First-principles data

crystal  symmetry  system  observed  functional  remark  result
solid solution of 10 mol% CuI in CuBr, Li-doped at a level of 10^16.5 cm⁻³, after growth at 240 °C with anion share 0.81  -  -  -  VASP (PBEsol with hybrid band edges)  -  common logarithm of the number of holes per cubic centimeter 16.14; acceptor ionization energy 0.229 eV; log10 of the compensating charge density in cm⁻³ 18.97; dopant supersaturation -0.552 eV
SrLaCuO<sub>4</sub>  #107  -  -  r2SCAN  -  total magnetic moment per atom 0.00 Bohr magnetons per atom
Cd-doped GaAs (2×10¹³ cm⁻³) under +0.315% strain  -  -  -  VASP (PBEsol)  the next with an even envelope  energy splitting to the next level 10.4 meV
Tb<sub>2</sub>Cu<sub>2</sub>Te  #187  -  -  r2SCAN  4f moments left out  total magnetic moment per atom 0.00 Bohr magnetons per atom
C_B(0,0) C_B(0,1) C_B(1,1) C_B(1,2) C_N(0,0) C_N(0,1) C_N(1,1) C_N(1,2) defect complex in hBN at strain ε = (+1%, +1%)  -  -  -  r²SCAN Berry phase and orbital centroids  -  dipole moment difference between excited and ground states 5.12 D
RuAl (B<sub>2</sub>) with the Al-richness parameter set to 0.8  -  -  -  PBE surface energies in the Wulff construction  -  {100} area fraction 91.7 %
PdTl<sub>2</sub>  #140  -  -  r²SCAN+rVV10  -  heat of formation -0.18 eV/atom
Si: silicon with 2 O and 2 P added, and 2 Si removed, in charge state +1, structure 4c76b0  -  -  -  Ours   (PBEsol)  -  energy relative to the starting structure -2.06 eV
(111)-oriented half-Heusler YAuPb surface  -  -  -  r²SCAN+rVV10  -  surface energy γ 1.34 J m-2
cubic CsSnCl3  Pm-3m  -  -  r²SCAN+rVV10  -  heat of formation -1.70 eV/atom
CeIr2Be2  I4/mmm  -  -  r2SCAN  -  heat of formation -0.56 eV/atom
LaIr2Al2  P4/nmm  (001) surface, another cut  -  r2SCAN  -  surface energy γ 1.66 J m-2
Ca in Al6Ga30N36  -  -  -  VASP (PBE+U)  -  defect energy level relative to the valence band maximum 0.7997 eV; common logarithm of the hole capture coefficient C<sub>h</sub> -5.93 cm³/s; temperature position of the DLTS peak 349 K; radiative electron capture rate constant 0.165 10⁻¹³ cm³/s
Ti<sub>4</sub>AlGe<sub>7</sub>  #119  -  -  r2SCAN  -  calculated density 6.32 g/cm^3; decomposition energy (negative if stable) 9 meV atom⁻¹; cohesive energy 4.57 eV/atom; DOS at the Fermi level 0.22 per eV per atom
Ba<sub>2</sub>PbMnO<sub>6</sub>  #225  -  -  r²SCAN+U  the magnetic order is undecided  maximum atomic magnetic moment μ<sub>max</sub> 2.68 μB; magnetization 0.00 T; energy of the lowest non-ferromagnetic order relative to the ferromagnetic state 0.0 meV per magnetic atom
SI2O6  C2/c  -  -  HSE06  -  computed minimum direct energy gap 3.23 eV
β-boron oxide  #36  -  B2O3 (phase not stated): band gap = 9.0 eV  HSE06  -  computed E<sub>gap</sub> 10.64 eV
solid solution of 30 mol% WS<sub>2</sub> in WSe<sub>2</sub>, Nb-doped at a level of 10^20.62 cm⁻³, after growth at 820 °C with anion share 0.7  -  -  -  Ours   (r²SCAN)  -  common logarithm of the number of holes per cubic centimeter 20.62; acceptor ionization energy 0.0905 eV; dopant supersaturation -0.116 eV
HfN on GaN with an interlayer of 13 aluminum nitride planes followed by one gallium nitride plane (strain +0%, indium in plane no. 3 of the channel)  -  -  -  PBEsol  planes in order from the GaN  sheet carrier density n<sub>s</sub> 48.9 10¹²/cm²; average barrier height 1.20 eV; minimum nitride-plane buckling Δz<sub>min</sub> 0.55 Å; 2DEG depth 5.38 Å; intersubband spacing 1.03 eV
ScAl<sub>2</sub>N<sub>3</sub>  #36  -  -  r2SCAN  -  total magnetic moment per atom 0.00 Bohr magnetons per atom
(01-12)-oriented sodium hexafluorotantalate surface  #148  -  -  r²SCAN+rVV10  -  ionization potential (IP) 10.47 eV
(10-11)-oriented Ir<sub>3</sub>Te<sub>2</sub>Se<sub>6</sub> surface  #148  -  -  learned potential, on a structure that it relaxed and DFT didn't  -  MLIP adsorption energy E<sub>ads</sub> of H at the MLIP-relaxed geometry -0.95 eV; MLIP adsorption energy E<sub>ads</sub> of S at the MLIP-relaxed geometry -0.12 eV; adsorption energy of H relative to that of S from a machine-learned potential (structures relaxed with the same potential) -0.82 eV
PbP<sub>2</sub>O<sub>7</sub>  #148  -  -  r²SCAN+rVV10  -  total magnetic moment per atom 0.00 Bohr magnetons per atom
KBi<sub>2</sub>CuS<sub>4</sub>  #10  -  -  PBEsol  -  calculated density 5.58 g/cm^3
Na<sub>2</sub>ZnS<sub>2</sub>  #72  -  -  HSE06  -  computed minimum direct energy gap 3.57 eV
CsCl-type RuSi  Pm-3m  (110) surface  -  PBE  -  surface energy γ 1.59 J m-2
ReRh2Pt  P4mm  -  -  r2SCAN  -  heat of formation -0.07 eV/atom
AcTaO<sub>4</sub>  #36  -  -  r²SCAN+rVV10  -  volume per atom 14.1 Å³ per atom
(10-10)-oriented Th<sub>7</sub>Rh<sub>3</sub> surface  #186  -  -  RPBE  -  dissociative adsorption barrier of gas-phase H<sub>2</sub> (RPBE) 0.15 eV; transition-state energy E<sub>TS</sub> for dissociative adsorption of H<sub>2</sub> with the RPBE functional 0.15 eV; RPBE dissociative adsorption energy of H<sub>2</sub> (adjacent fragments) -1.03 eV
(211)-oriented Sc<sub>2</sub>NF<sub>3</sub> surface  #224  -  -  r2SCAN  -  ionization potential (IP) 4.97 eV
HfO2: monoclinic HfO2 with 1 Ag, 1 C, 1 O and 1 H added, in charge state +2, structure 6d0364  -  -  -  r2SCAN  -  energy relative to the starting structure 0.52 eV
TlCu4Ga3Cl16  C222  -  -  PBE0  -  computed E<sub>g</sub> (with SOC) 3.05 eV; calculated density 3.05 g/cm^3